{"formula": "a single Ag adatom on bare θ-TaN(0001), ending in Ta", "xc": "rev-vdW-DF2", "remark": "the same calculation in r2SCAN+rVV10 missed its lab check on metal adatoms", "adatom adsorption energy, E_ads = E(slab+atom) − E(slab) − E(atom) [eV]": -3.148}
{"formula": "gaseous TiCpH2⁻", "case": "triplet, anion of: (cyclopentadienyl)dihydridotitanium", "xc": "r2SCAN-D4//ωB97X-D3(BJ)", "remark": "the singlet is spin-contaminated, so the true gap is probably about twice this", "triplet-to-singlet electronic energy change [eV]": 0.27}
{"formula": "CH3* on γ-TiAl(110) with Al termination", "xc": "rev-vdW-DF2", "adsorption-induced change in zero-point energy [eV]": 0.12, "q_Bader(ads) [e]": -0.73, "adsorption-induced work function shift Δφ for a surface area of 1.37 nm² per adsorbate [eV]": 0.15, "highest-frequency harmonic mode of the adsorbate [cm^-1]": 2998}
{"formula": "one Pt atom on free-standing monolayer h-BN with a single B vacancy whose 3 rim atoms are replaced by O", "xc": "r2SCAN+rVV10", "remark": "this method missed its lab check", "binding energy at the global-minimum site with respect to the free atom, positive if bound [eV]": 1.77, "saddle-point energy for passing through, measured from the free-atom limit [eV]": 0.28, "energy change on moving one Pt atom from the bulk to its most stable site [eV]": 4.34, "formation energy of the pass-through transition state, referenced to bulk Pt [eV]": 6.39, "most favourable site energy, adatom on the perfect sheet taken as zero [eV]": -0.06, "energy of the penetration transition state referenced to the adatom on the pristine sheet [eV]": 1.99}
{"formula": "w-AlN with a 180° domain wall on (31-40)", "case": "IDB* structure, kink-kink separation 3.5 cells, kink-mediated wall motion using the existing kinks, ε_biax = -4% (⊥ polar axis)", "xc": "r2SCAN+rVV10", "remark": "not checked against measurements; small changes of the gap are unreliable", "computed bandgap (of a single domain, on the supercell's k-mesh) [eV]": 5.34, "computed bandgap (with the walls, on the supercell's k-mesh) [eV]": 5.37, "valence band maximum relative to that of a single domain [eV]": -0.05, "CBM relative to the single-domain CBM [eV]": -0.02}
{"formula": "Cu(hfac)(vtms) adsorbed on Cu(111)", "case": "hfac: hexafluoroacetylacetonate, vtms: vinyltrimethylsilane, SiC5H12", "xc": "r2SCAN+rVV10//rev-vdW-DF2", "remark": "the same calculation in rev-vdW-DF2 missed its lab check", "energy of adsorption (negative = exothermic) [eV]": -1.69, "formation energy (against Cu(s), CH4(g), SiH4(g), H2O(g), HF(g) and H2(g)) [eV]": 12.34}
{"formula": "substitutional fluorine impurity (F_O) in amorphous In-Ga-Zn-O of composition In:Ga:Zn = 1:1:4", "case": "charge state +1, fluoride ion, bond lengths F–Ga 1.95 Å, F–Zn 2.06 and 2.18 Å", "xc": "r²SCAN", "remark": "a learned potential made the glass", "highest harmonic wavenumber of the defect with the host atoms frozen [cm^-1]": 354, "net charge on that F (Bader partitioning) [e]": -0.79}
{"formula": "homogeneous gas-phase silylation step GeCl4 + SiHCl3 → GeCl3SiCl3 + HCl", "xc": "transition-state theory with Eckart tunneling on r2SCAN-D4//ωB97X-D3(BJ)", "remark": "not checked against measurements", "decadic logarithm of the reaction rate constant in cm³ per molecule per second at 100 °C in the high-pressure limit": -47.5, "decadic logarithm of the reaction rate constant in cm³ per molecule per second at 200 °C in the high-pressure limit": -40.6, "decadic logarithm of the reaction rate constant in cm³ per molecule per second at 300 °C in the high-pressure limit": -36.0, "decadic logarithm of the reaction rate constant in cm³ per molecule per second at 400 °C in the high-pressure limit": -32.7}
{"formula": "short-circuited SrIrO3/KNbO3/SrIrO3 (001) capacitor with a tetragonal P4mm film and SrO-terminated electrodes", "case": "17 cation planes thick, ending in NbO2, cubic perovskite SrIrO3 strained to fit the film, abrupt single-domain model, at the interface that the polarization points toward", "xc": "r2SCAN+rVV10", "remark": "not checked against measurements", "areal density of Nb(film)–Sr(electrode) contacts [per nm²]": 25.4, "shortest distance from a film niobium atom to an electrode strontium atom [Å]": 3.52, "average Nb(film)–Sr(electrode) bond length [Å]": 3.52, "areal density of K(film)–Sr(electrode) contacts [per nm²]": 6.3, "shortest distance from a film potassium atom to an electrode strontium atom [Å]": 4.15, "average K(film)–Sr(electrode) bond length [Å]": 4.15}
{"formula": "gaseous [CuI]2", "xc": "PBE0-D3(BJ)", "Cu-I internuclear separation (center-ligand) [Å]": 2.507, "IAO atomic charge at the Cu center [e]": 0.49, "net Bader charge on the Cu center [e]": 0.39, "interatomic distance between the two central atoms [Å]": 2.388}
{"formula": "Ag adatom on freestanding perfect graphene, biaxially stretched by 4%", "case": "at the relaxed adatom position", "xc": "r2SCAN+rVV10", "Bader charge of Ag [e]": 0.04, "Hirshfeld-partitioned spin magnetization on Ag [μ_B]": 0.81, "spin moment of the whole cell (N↑ − N↓) [μ_B]": 1, "shortest Ag–C distance d_min [Å]": 2.57}
{"formula": "F⁻-induced Si–H bond scission in the SiGe model cluster Si(GeH3)2(OH)–H in water", "case": "3 extra explicit H2O, [etchant] = 1 M, associative pathway", "xc": "ωB97M-V/SMD//B3LYP-D4", "remark": "this method missed its lab check", "electronic energy of the pre-reaction complex with respect to the separated reactants [kJ/mol]": -48.0, "electronic energy change from the separated reactants to the first transition state (forming the Si-F bond) [kJ/mol]": -31.4, "electronic energy ΔE of the first intermediate (an adduct) with the separated reactants as zero [kJ/mol]": -45.0, "electronic energy of the second intermediate (bond cleaved, new group on the central atom) relative to the separated reactants [kJ/mol]": 26.0, "TS3 electronic energy relative to the sum of the isolated reactant energies (2-fold H transfer) [kJ/mol]": 42.9, "Eel(product complex) − Eel(separated reactants) [kJ/mol]": -86.0}
{"formula": "free-standing (001) slab of polar orthorhombic (Pca21) ZrO2 with 6 cation layers", "case": "27 Å² surface cell, each face with 1 O replaced at 2 F per O, polar along [001], faces identified by polarization as cut", "xc": "r2SCAN+rVV10", "remark": "not checked against measurements; the film left that phase as it relaxed, and what it became depends on the search", "average metal–fluorine bond distance for F bonded to 2 cations at the negatively poled surface [Å]": 2.14, "average net Bader charge of F with 2 cation neighbors at the P− surface [e]": -0.77, "average metal–oxygen bond distance for O bonded to 2 cations at the negatively poled surface [Å]": 1.95, "average net Bader charge of O with 2 cation neighbors at the P− surface [e]": -1.17, "average metal–oxygen bond distance for O bonded to 3 cations at the negatively poled surface [Å]": 2.11, "average net Bader charge of O with 3 cation neighbors at the P− surface [e]": -1.32}
{"formula": "a-InGaZnO4 at a low density of 5.53 g/cm³", "case": "O atom (neighbours Ga at 1.90 Å (which has 4 O), Ga at 1.94 Å (5 O), Zn at 1.99 Å (4 O), In at 2.24 Å (6 O)), melt-quench model no. 1, without defects, 1 eV smearing, energy calibration from the experimental ZnO peak position", "xc": "r2SCAN with half a core hole", "remark": "such values missed their lab check; a learned potential made the glass", "O K-edge absorption onset at a cross section of 0.25 Mb [eV]": 532.55, "center of mass of the O K-edge XAS spectrum between 528 and 548 eV [eV]": 539.25, "1st peak energy in O K-XANES (of 2 peaks) [eV]": 533.9, "O K-edge XAS peak position (peak 2 of 2) [eV]": 537.8}
{"formula": "CeO2", "sg": "Fm-3m", "case": "cleavage on the (111) plane, fluorite-type structure, cut between atomic planes 1.57 Å apart, with O outermost on both sides", "xc": "r²SCAN", "remark": "not checked against measurements", "relaxed work of separation W_sep in the 1×1 surface cell (both surfaces combined) [J m⁻²]": 1.716, "ideal work of separation W_sep to create two unrelaxed surfaces [J m⁻²]": 1.734, "peak tensile stress in unrelaxed cleavage [GPa]": 14.7, "crack opening at the maximum of the traction–separation curve [Å]": 0.41, "rigid W_sep per broken bond [eV]": 0.28}
{"formula": "a-Hf2Si2O5N2", "case": "reaction Si-N + NH3 → Si-NH2 + H-N of one molecule with one Si-N bond, at one Si–N bond (1.78 Å) chosen for its low-lying transition state, where the attacked Si has 2 O and 2 N neighbors and the leaving N has 1 Si and 3 Hf, at 98°, 112° and 136° to the bond", "xc": "PBE0-D3(BJ) on r2SCAN+rVV10 geometries", "remark": "not checked against measurements; a learned potential made the glass; other bonds change too; the search is unsure in glasses with a metal", "relative energy ΔE of the reactant complex (free gas + empty glass = 0) [eV]": -0.55}
{"formula": "cleavage of hydrogen from surface-bound SiH3, with SiH2 and H both staying adsorbed, on CoSi2(111) terminated by silicon", "xc": "r2SCAN+rVV10//rev-vdW-DF2", "remark": "not checked against measurements", "reaction energy relative to isolated adsorbed species, without coadsorbate interactions [eV]": -0.46}
{"formula": "aqueous [Ni(C4H2O4)(H2O)5]", "case": "octahedral, triplet, ligand bound by 1 carboxyl O; ligand, in any protonation state: maleate", "xc": "ωB97M-V/SMD//B3LYP-D4 with no outer waters", "Ni–O(carboxy) WBI": 0.19, "lowest Ni–O(H2O) WBI": 0.15, "max Wiberg BO for Ni–aqua bonds": 0.17}
{"formula": "clean W(110) surface", "case": "NH3 adsorbed on a full inhibitor layer of acetylacetone (enol) (bound by Hacac → C5H7O2* + ½ H2; 2.7 per nm²), 10 Pa gas pressure, 1.48 nm² cell", "xc": "transition-state theory on rev-vdW-DF2//r2SCAN+rVV10", "remark": "r2SCAN+rVV10 missed its lab check on layers' densities and losses", "lg θeq for molecular adsorption at 250 °C, with no reactions considered": -9.8}
{"formula": "an O vacancy near the interface of amorphous Al2O3 on amorphous InGaZnO4", "case": "1.2 Å into the amorphous Al2O3 from interface 1, total charge +1, reaction: H in the O vacancy → the vacancy + H on a nearby anion", "xc": "r²SCAN", "remark": "one path at one site in one model; the reactants have a lower arrangement; not checked against measurements", "forward reaction barrier [eV]": 1.82}
{"formula": "gallium(III) nitride", "case": "H-N pair (H_i–N_i), charge +1, C1 symmetry, atom: the defect's N, with 1 H, 1 N and 2 Ga as neighbours", "xc": "r²SCAN", "on-site force constant along the stiffest axis (all other atoms fixed) [eV/Å²]": 51.3, "on-site force constant along the intermediate principal axis (all other atoms fixed) [eV/Å²]": 40.9, "smallest eigenvalue of the on-site force-constant matrix with all other atoms held fixed [eV/Å²]": 18.2}
{"formula": "amorphous Si3N4 with 4.3×10¹⁴ cm⁻² NH2 and 4.3×10¹⁴ cm⁻² NH", "case": "reaction [C2F3O2]* + HfCl4 → Cl* + [C2F3O2]HfCl3 at a full inhibitor layer of CF3COOH (bound by CF3COOH + NH2* → C2O2F3* + NH3; 3.4 per nm²), less one molecule per cell,, surface cell area 1.16 nm²", "xc": "r2SCAN+rVV10", "remark": "not checked against measurements; its edge-sharing tetrahedra may be unusually reactive; one patch of a glass that a learned potential made; the slab has a lower form", "saddle-point energy relative to the isolated reactants [eV]": 0.97, "ETS − EIS, with the adsorbed state as initial state (IS) [eV]": 2.00, "E(adsorbed products) − E(separated reactants) [eV]": 0.10, "overall reaction energy, separated reactants to separated products [eV]": 0.39}
{"formula": "amorphous Ga-Zn oxide (Ga:Zn = 1:2)", "case": "O atom (neighbours Ga at 1.81 Å (which has 3 O), Ga at 1.86 Å (4 O), Zn at 2.18 Å (5 O); 3.13 Å from the defect) at an O vacancy holding one H (charge 0; as H on metal; the missing O was bonded to 2 Ga and 1 Zn; nearest metals Zn at 1.6 Å, Ga at 1.8 Å, Zn at 3.0 Å, Ga at 3.0 Å and Zn at 3.4 Å)", "xc": "r²SCAN", "remark": "a learned potential made the glass; this form is never the stable one in HSE06", "integrated s spin density within the atom's PAW sphere [electrons]": 0.002, "np↑ − np↓ within the atomic PAW sphere [electrons]": 0.066}
{"formula": "OH-covered SiO2 (101) surface (α-cristobalite model) with 4.9 (Si-O)3Si-OH groups per nm²", "case": "etch step (*O)3Si(CH3) + F(g) → (*O)3Si(CH2•) + HF(g) (F• taking H), 1.63 nm² supercell", "xc": "rev-vdW-DF2//r2SCAN+rVV10", "remark": "r2SCAN+rVV10 missed its lab check on barriers; no saddle was found; semilocal DFT tends to lower or remove radicals' barriers", "highest overall barrier between any state and a later state, with the desorption step counted [eV]": 0.56}